First-principles data

an isolated pair of neutral Sn and Re atoms, lowest electronic state found, relative to the separate atoms | scalar-relativistic ωB97M-V (remark: not checked against measurements; lacks spin-orbit coupling, which matters here) | interaction energy (1.8 Å apart) 8.638 eV | interaction energy (2 Å apart) 2.108 eV | interaction energy (2.2 Å apart) -0.572 eV | interaction energy (2.4 Å apart) -1.437 eV
Ga–Sb bond oxidation in Ga(OH)2(H2O)-SbH2 (GaSb cluster model) by aqueous H2O2, 3 further explicit waters, etchant at 1 mol/L, multistep oxidation | ωB97M-V/C-PCM//B3LYP-D4 (remark: this method missed its lab check; B3LYP-D4 and ωB97M-V disagree, so the saddle may be misplaced; probably too high, as this functional overestimates saddles with a long O-O bond; the metal has fewer neighbors than in many solids, so may react far more easily than its film; the metal may hold too few waters; ωB97M-V's barriers on metals are below measured ones) | Gibbs energy barrier at 25 °C (largest rise from the reactants or any minimum reached first) 118.3 kJ/mol | log10 of the Eyring rate per bond in s⁻¹ (25 °C, 1 mol/L of etchant) -7.9
SrSnO3 with the perovskite structure, (110) film at -2% biaxial strain, space group Pnma | r2SCAN+rVV10 (remark: not checked against measurements) | effective coordination number of Sn 6 | largest displacement of Sn from its ideal site 0.00 Å | largest displacement of O from its ideal site 0.41 Å
β-Si3N4(0001) with 6.0 OH and 6.0 NH per nm², band of the N-H stretch of hydrogen-bonded NH bonded to two Si (9 modes per cell), 1.5 nm² cell | GGA-PBEsol (remark: not checked against measurements) | infrared intensity (per cell, field normal to the surface) 22 km/mol
gas-phase reaction HfCpCl3 + SiF(OSiH3)3 → HfCpCl2F + SiCl(OSiH3)3, second reactant: a molecular model of a fluoride; surface modeled: silica | CCSD(T)//ωB97X-D3(BJ) (remark: not checked against measurements) | reaction enthalpy at 298 K 40.3 kJ/mol
ZnCl2 as a crystalline solid, framework structure, space group I-42d, 2 formula units per primitive cell | r2SCAN+rVV10//rev-vdW-DF2 (remark: the same calculation in rev-vdW-DF2 missed its lab check on differences between like compounds; melting and decomposition are ignored) | log10 of the vapor pressure in Pa (25 °C) -13.1 | log10 of the vapor pressure in Pa (250 °C) -1.7 | log10 of the vapor pressure in Pa (300 °C) -0.4 | log10 of the vapor pressure in Pa (350 °C) 0.7 | sublimation temperature at a vapor pressure of 1 Torr 702 K
dissociative (e,2e) reaction of gas-phase MoHCl2 leading to neutral MoCl2 and the H⁺ ion | PBE0-D3(BJ)//ωB97X-D3(BJ) (remark: not checked against measurements) | thermochemical threshold energy at 0 K 16.02 eV
clean GaAs (110), reaction Ga(CH3)3(g) → Ga(CH3)2* + CH3* (dissociative adsorption; Ga(CH3)2 goes to the As atom and CH3 to the Ga atom) at two top atoms that surface each other across a trough (bare Ga and bare As), 1.35 nm² cell | r2SCAN+rVV10 (remark: this method missed its lab check on barriers; a lower path may exist; no saddle was found) | activation barrier (from the start of the path) 0.00 eV
gaseous PdCp(OH), name: (cyclopentadienyl)(hydroxo)palladium | ωB97X-D3(BJ) (remark: a ground state's spin is unsure) | shortest Pd-C distance (center to ligand) 2.275 Å | longest Pd-C distance (center to ligand) 2.367 Å | Pd-O distance 1.929 Å | Cp-Pd-O angle 157 degrees
α-Al2O3 in R-3c, N on O's site, neutral, 1 unpaired electron | GGA-PBEsol | on-site force constant of N (softest direction) 9.6 eV/Å² | on-site force constant of N (intermediate direction) 18.1 eV/Å² | on-site force constant of N (stiffest direction) 24.5 eV/Å²
HfO2:Al,Ta (12.5 and 12.5 cat%, respectively) in the monoclinic P21/c phase, stress-free, one quasi-random Hf24Al4Ta4O64 cell | r2SCAN+rVV10 (remark: not checked against measurements) | energy relative to the polar Pca21 phase -56.0 meV per formula unit
AlN(10-10), with one NH2 on each top Al and one H on each top N, reaction N-H* + BCl3 → N-BCl2* + HCl (first ligand exchange), 0.93 nm² cell | r2SCAN+rVV10 (remark: this method missed its lab check on barriers; a lower path may exist) | activation barrier (from the adsorbed state) 0.22 eV | transition-state energy (relative to the separated reactants) -1.45 eV | reverse barrier (from an intermediate) 0.22 eV | overall barrier (largest rise from any state to a later one, desorption included) 1.26 eV
polar orthorhombic (Pca21) Hf0.5Zr0.5O2 with Dy on 6.25% of the cation sites and compensating vacancies on 1.56% of the O sites, stress-free, one quasi-random Hf15Zr15Dy2O63 cell, single domain, axis 1 the long one and 3 along the polarization as counted from fluorite | HSE (remark: not checked against measurements) | elastic constant C44 88 GPa | elastic constant C55 75 GPa | elastic constant C66 113 GPa
hydroxylated α-cristobalite SiO2(101) (single silanols, 4.9 OH/nm²), Si atom (in C6H16NSi; bonded to N and 2 C, and to O of the surface) of the adsorbed product of the step O-H* + SiMe3(NEt2) → O-SiMe2(NEt2)* + CH4, coverage 0.61 per nm² | r2SCAN ΔSCF on r2SCAN+rVV10 geometries (remark: its lab check passed, but had no case like this; the product may have lower forms) | core-level Si 2p3/2 binding energy (from the vacuum level of the adsorbate-free surface, calibrated to one measured line) 106.92 eV | core-level Si 2p3/2 binding-energy shift (relative to the substrate's own line) -1.72 eV | initial-state part of the Si 2p3/2 shift (relative to the substrate's own line) -1.36 eV | final-state (screening) part of the Si 2p3/2 shift (relative to the substrate's own line) -0.36 eV
gaseous AlCl2(SMe), name: dichloro(methanethiolato)aluminium | B2GP-PLYP-D3(BJ)//ωB97X-D3(BJ) (remark: not checked against measurements) | vertical ionization energy 9.73 eV | adiabatic ionization energy 9.29 eV | adiabatic electron affinity 1.03 eV | anion vertical detachment energy 2.20 eV
MoCp2H2/N2O thermal ALD process for Mo on Mo(110), doses: 10 Pa for 2 s then 100 Pa for 10 s, with 5 s purges | a mean-field microkinetic model on RPBE//rev-vdW-DF2 (worse than guessing on published processes) (remark: this model missed its lab check; the model has no sink for the precursor's carbon, so any that stays limits growth; saturation is unsure, as dense layers rebuild the surface; self-limited growth, with solid Mo4O11 favoured) | net Mo growth per cycle (200 °C) 1.4 atoms/nm²
a-InGaZnO4 at a low density of 5.53 g/cm³, O atom (bonded to 1 In, 1 Ga and 1 Zn; 3.40 Å from the defect) at an O vacancy (charge 0; the missing O was bonded to 2 In, 1 Ga and 1 Zn; nearest metals Ga at 1.4 Å, Zn at 1.6 Å, In at 2.5 Å, In at 2.9 Å and Ga at 3.1 Å) | HSE06 on r2SCAN geometries (remark: such values missed their lab check; a learned potential made the glass) | quadrupole coupling C_Q of ¹⁷O 6.01 MHz
otherwise H-covered Si(001)-2×1, reaction Si2H6(g) → SiH3* + SiH3* (dissociative adsorption; SiH3 goes to the P atom and SiH3 to the Si atom) at the two atoms of one dimer (bare Si and bare P), 2.36 nm² cell | rev-vdW-DF2//r2SCAN+rVV10 (remark: not checked against measurements) | adsorption energy before reaction (negative if bound) -0.42 eV | reaction energy (from the separated reactants to the product) -0.90 eV
amorphous Ga-Zn mixed oxide with a molar Ga-to-Zn ratio of 1:2, O atom (bonded to 4 Zn at 1.93 to 2.02 Å), defect-free, quenched sample 1 | HSE06 on r2SCAN geometries (remark: such values missed their lab check; a learned potential made the glass) | quadrupole coupling C_Q of ¹⁷O -1.89 MHz
the reactant complex of the gas-phase reaction WCl5 + cyclo[NHSiH2NHSiH2] → W(cyclo[NSiH2NHSiH2])Cl4 + HCl, doublet; second reactant: a molecular model of a silazane ring of two Si; surface modeled: silicon nitride | ωB97X-D3(BJ) | total Hirshfeld charge on the first reactant's atoms -0.15 e | net spin population on the first reactant's atoms 0.98
reactant complex of the gas-phase oxidative addition Rh(acac) + CH3OH → RhH(CH3O)(acac), triplet; acac: acetylacetonate | ωB97X-D3(BJ) (remark: a ground state's spin is unsure) | entropy at 298 K and 1 bar relative to the separated reactants -145.0 J/(mol K)
Ir(CH2CHCH2)(CO)* dissociation into Ir(CO)* and CH2CHCH2* on Ir(111) | harmonic transition-state theory on r2SCAN+rVV10//rev-vdW-DF2 (remark: the same calculation in rev-vdW-DF2 missed its lab check on barriers) | log10 of the forward rate constant in s⁻¹ (200 °C) 6.3 | log10 of the forward rate constant in s⁻¹ (300 °C) 7.3 | log10 of the forward rate constant in s⁻¹ (400 °C) 8.1 | log10 of the backward rate constant in s⁻¹ (300 °C, per site at unit coverages) 9.1
layered hexagonal AlN doped with 8.33 cat% B, held flat, clamped to the wurtzite phase's (0001) plane at -1% biaxial strain, one quasi-random Al44B4N48 cell | GGA-PBEsol (remark: not checked against measurements) | lattice constant a 3.039 Å | lattice constant c 4.640 Å
zinc-blende InP in F-43m, Au on In's site, net spin 1 μB at charge -1 and 0 μB at charge -2 | r²SCAN (remark: such values missed their lab check) | emission width at 0 K (electron capture at charge -1) 0.11 eV | emission width at 0 K (hole capture at charge -2) 0.11 eV
gallium nitride GaN, N antisite on the Ga site (N_Ga), charge +1, spin 1/2, about C3v symmetry, nucleus: N with 3 N at 1.45 Å, part of the defect and with the most spin | DD-PBE0 on HSE06 geometries | isotropic ¹⁴N hyperfine coupling a 104 MHz | axial ¹⁴N hyperfine coupling b (A∥ = a + 2b) 28.6 MHz | quadrupole coupling eQVzz/h of ¹⁴N -5.12 MHz | net spin on the atom (in its Voronoi cell) 0.452 electrons
hafnium nitride HfN in #225, diffusion of interstitial Mn | PBEsol on r2SCAN geometries | magnetic moment of Mn (at the transition state) 0.51 μB
pyrrole adsorbed on TiN(111), with a full layer of O in the places of the next N, and H on one O in three, coverage 1.08 per nm², intact | r2SCAN+rVV10 (remark: an idealized termination) | shortest hydrogen bond (N-H···O, from the adsorbate's H to the acceptor) 2.04 Å | largest change in N-H bond length on adsorption 0.010 Å
gaseous W(OH)2Cl2 | ωB97X-D3(BJ) | dipole moment 1.54 D
MoF(OH)(H2O)4⁺ (aq), octahedral, quartet | ωB97M-V/SMD//B3LYP-D4 with no outer waters | Wiberg bond order from Mo to F 0.54 | Wiberg bond order from Mo to hydroxide 0.67 | lowest Wiberg bond order from Mo to water 0.26 | highest Wiberg bond order from Mo to water 0.33
gaseous PHCl2⁻, doublet, anion of: dichlorophosphine | ωB97X-D3(BJ) | harmonic wavenumber (mode 1 of 6 in ascending order) 40 cm-1 | harmonic wavenumber (mode 2 of 6 in ascending order) 183 cm-1 | harmonic wavenumber (mode 3 of 6 in ascending order) 211 cm-1 | harmonic wavenumber (mode 4 of 6 in ascending order) 249 cm-1 | harmonic wavenumber (mode 5 of 6 in ascending order) 984 cm-1 | harmonic wavenumber (mode 6 of 6 in ascending order) 2487 cm-1
the gas-phase reaction BMe2(CH2Ph) → BMe2 + CH2Ph | PBE0-D3(BJ) (remark: not checked against measurements) | bond dissociation enthalpy at 298 K 364.5 kJ/mol | reaction entropy at 298 K and 1 bar 178 J/(mol K)
interface model 4 of SiO2 on Si(001), Si dangling bond (backed by three Si, a model of the Pb1 centre) near the interface, 0.8 Å into the Si from interface 2 | HSE (remark: one site in one model; one charge is only metastable; this method failed its lab check) | vertical level above valence band of Si (charge +1 to 0) 0.25 eV | relaxation energy after the vertical transition (charge +1 to 0) 0.32 eV | vertical level above valence band of Si (charge 0 to +1) -0.26 eV | relaxation energy after the vertical transition (charge 0 to +1) 0.19 eV | mass-weighted displacement ΔQ between the charge states (+1/0) 2.6 amu^½ Å